First-principles data

crystal & space group & system & theory & remark & calculated band gap [eV] & experiment \\
\hline
trigonal AlSc₂Y₃N₆ & P3m1 & P3m1 chemical order, 29% hetero-pairs & LDA & doubtful: the gap is so narrow that the bands may be crossed or inverted & 0.11 & - \\
WMoTe4 & P-6m2 & - & GW (G0W0@PBE) & - & 0.92 & - \\
Cd2Hg2SeTe3 & R3m & +1.5% biaxial strain in the (0001) plane & r2SCAN+D3(BJ) & doubtful: the gap is so narrow that the bands may be crossed or inverted & 0.06 & - \\
orthorhombic Hf₄CN₃ & Cmmm & biaxially strained by -0.5% in the (001) plane & rev-vdW-DF2 & - & 0.00 & - \\
cubic PbZrBa₂O₆ & Fm3̄m & biaxially strained by -2% in the (001) plane & HSE06@PBE & - & 3.92 & - \\
In5N2Sb3 & I-4m2 & +0.8% biaxial strain in the (001) plane & revPBE+D3(BJ) & - & 0.00 & - \\
orthorhombic AgLiGeO₃ & Pmm2 & uniaxial strain ε = -0.5% along [001] & HSE06@PBE & - & 1.91 & - \\
rhombohedral Al₂YLuO₆ & R32 & biaxially strained by +2% in the (0001) plane & HSE06@PBE & - & 6.68 & - \\
AlN & F-43m & - & PBE0 & - & 5.29 & band gap 5.4 eV (zincblende, indirect) \\
monoclinic GaInO₃ & Cm & biaxially strained by -2.4% in the (010) plane & HSE06+D4 & - & 3.23 & unstrained GaInO3 (β-Ga2O3 type, C2/m): band gap 3.3 eV (approximate) \\
trigonal MoZrCN & P3m1 & - & GGA-PBE & - & 0.00 & - \\
trigonal carborundum & P3m1 & sheared by +2.25% between the [0001] and [11̄00] axes & GGA-PBEsol & - & 1.51 & unstrained SiC (4H, P63mc): band gap 3.26 eV (300 K) \\